tetragonal Au1 Sb1 Sn1 (P4/nmm, tetragonal) / LDA (remark: doubtful) / near-Fermi-level density of states (DOS, window half-width ≈ 0.4 eV): 0.323 states/eV per atom
rhombohedral As1 Bi1 Ti2 (R-3m, rhombohedral) / r2SCAN / elastic stiffness c13: 73.37 GPa / elastic stiffness c33: 155.1 GPa / elastic stiffness c44: 70.37 GPa / Poisson's ratio (Hill): 0.280 / aggregate compressional wave velocity VP: 4.626 km s⁻¹ / transverse sound velocity vt of the polycrystalline aggregate: 2.558 km s⁻¹
InAlGe2O7 (C2/m) / WC (remark: doubtful: it includes the strain energy of another functional's geometry) / enthalpy of formation: -1.96 eV/atom
tetragonal Mn1 Pd6 Ti1 (P4/mmm, tetragonal), external pressure of 10 GPa / r2SCAN / near-Fermi-level density of states (DOS, window half-width ≈ 0.2 eV): 0.673 states/eV per atom / spin polarization near the Fermi level: 0.49 % / arithmetic mean of the Voigt and Reuss shear moduli: 84.01 GPa / polycrystalline Young's modulus (Hill): 224.4 GPa / elastic stiffness c11: 288.4 GPa / elastic stiffness c12: 194.1 GPa
trigonal Cr1 S1 Se1 (P3m1, trigonal) / r2SCAN+rVV10 / elastic stiffness c12: 38.10 GPa / elastic stiffness c13: 30.23 GPa / elastic stiffness c33: 47.36 GPa / elastic stiffness c44: 16.55 GPa / max. atomic spin moment ms: 2.761 μ_B / Poisson's ratio (Hill): 0.284
L12 Cu3Al (Pm-3m) / r2SCAN / elastic stiffness c44: 99.55 GPa / Poisson's ratio (Hill): 0.351 / aggregate compressional wave velocity VP: 5.335 km s⁻¹ / transverse sound velocity vt of the polycrystalline aggregate: 2.554 km s⁻¹ / Debye temperature from elastic constants: 372.4 K
SiF4 (I-43m) / PET-OMat-S+D3(BJ) (machine-learned potential) / bulk modulus: 11 GPa
V2NiAl2B2 (Cmmm), -3% biaxial strain in the (001) plane, other dimensions held / r2SCAN / ⟨dNN⟩: 2.110 angstrom / minimum first-shell coordination distance d_min of V: 2.188 angstrom / longest center-to-vertex distance in the V coordination polyhedron: 2.220 angstrom
orthorhombic Al1 Ni6 Ti5 (Immm, orthorhombic), using the Ti5Ru6Al cell parameters / MACE-MPA-0 (machine-learned potential) / bulk modulus: 104 GPa
tetragonal Ni5 Rh3 (I-4m2, tetragonal) / rMS-RPBEl / magnetic moment per atom: 0.67 μ_B/atom
tetragonal Cu1 P2 Si1 (I-42d, tetragonal) / r2SCAN / cell volume per atom: 17.7 Å³ per atom
trigonal Pd1 Pt2 Se6 (P-31m, trigonal), P-31m ordered phase, 67% dissimilar pairs / r2SCAN+D3(BJ) / cell volume per atom: 20.3 Å³ per atom
Np1 O5 Te1, 2D form / MACE-MPA-0+D3(BJ) (machine-learned potential) / enthalpy of formation: -2.02 eV/atom
monoclinic O5 Sn1 W1 (C2, monoclinic), uniaxial ε_[010] = +3%, ε⊥ = 0 / r2SCAN (remark: doubtful) / total energy per atom referenced to zero strain: 6.176 meV atom⁻¹
Pt3Rh2CuAl6 (Cmmm) / vdW-DF-C09 / enthalpy of formation: -0.84 eV/atom
orthorhombic Mo4 Nb2 W1 (Fmm2, orthorhombic), external pressure of 6 GPa / MS-PBEl / near-Fermi-level density of states (DOS, window half-width ≈ 0.2 eV): 0.527 states/eV per atom
tetragonal Ag1 La2 Li1 O2 Se2 (P-4m2, tetragonal) / PBEsol / computed minimum direct band gap: 1.987 eV
monoclinic Al4 Nb1 Ta2 W2 (C2/m, monoclinic) / PBEsol+DMFT / computed electronic band gap: 0.00 eV
α-KrF2, external pressure of 0.5 GPa / HSE06+BSE / binding energy Eb of the lowest-energy direct exciton: 4.437 eV / energy of the lowest optically active exciton: 4.579 eV
tetragonal Ni5 Pd3 (P4/mmm, tetragonal) / PET-OMat-S (machine-learned potential) / arithmetic mean of the Voigt and Reuss shear moduli: 69.79 GPa / polycrystalline Young's modulus (Hill): 185.7 GPa / elastic stiffness c11: 279.9 GPa / elastic stiffness c12: 111.1 GPa / elastic stiffness c13: 160.2 GPa / elastic stiffness c33: 218.7 GPa
Li2TlNbO4 (I-42m) / RPA@r2SCAN / enthalpy of formation: -2.16 eV/atom
rhombohedral ordered Mg0.6Hg0.4S0.2Te0.8 (R3m, rhombohedral), under uniaxial strain of +3% in the [1-100] direction / r2SCAN / total energy per atom referenced to zero strain: 3.680 meV atom⁻¹ / uniaxial stress σ (positive in tension): 1.243 GPa
rhombohedral Ag1 Au3 Sn4 (R3, rhombohedral) / PBEsol / enthalpy of formation: -0.13 eV/atom
tetragonal Co4 Ga1 Ge2 Li1 (P4/mmm, tetragonal) / PBEsol+DMFT / largest lasting magnetic moment of any d shell in the paramagnetic regime: 0.192 μ_B / maximum equal-time d-shell moment: 1.363 μ_B / quasiparticle mass renormalization: 1.471